Simulation summary

Within r2SCAN+rVV10, Li2TlPdBr6 in P-1 is found to have a ΔHf of -0.99 eV per atom.

Within r²SCAN, MnY2Ge3 in #25 is found to have a ΔHf of -0.62 eV per atom.

Within r2SCAN+rVV10, ErPrK2Se4 in #10 is found to have a ΔHf of -2.03 eV per atom.

Within r²SCAN, Al6AuNi5 in #65 is found to have a ΔHf of -0.58 eV per atom.

Sn2Pt3Rh in #26 was studied in r²SCAN, where its ΔHf equals -0.38 eV per atom.

YBa2S3 in #164 was studied in r2SCAN+rVV10, where its ΔHf equals -2.37 eV per atom.

Mn2Tm in #194 was studied in r²SCAN, where its ΔHf equals -0.12 eV per atom.

SrRb4Br6 in #167 was studied in r2SCAN+rVV10, where its ΔHf equals -2.11 eV per atom.

SnVTi in #139 was studied in r²SCAN, where its ΔHf equals -0.23 eV per atom.

Zn8Sc3 in #71 was studied in r²SCAN, where its ΔHf equals -0.35 eV per atom.

Within r²SCAN, RuFeMnSi in #216 is found to have a ΔHf of -0.35 eV per atom.

Within r²SCAN, NaLiPdF6 in P42nm is found to have a ΔHf of -2.25 eV per atom.

Within r²SCAN, Pt9Mn2Zr in #123 is found to have a ΔHf of -0.71 eV per atom.

Within r²SCAN, PtRh2W in #40 is found to have a ΔHf of -0.27 eV per atom.

PbCo(SO4)2 in C2/m was studied in r2SCAN+U, where its ΔHf equals -1.61 eV per atom.

Within r²SCAN, Rh2MnMgC in #123 is found to have a ΔHf of -0.29 eV per atom.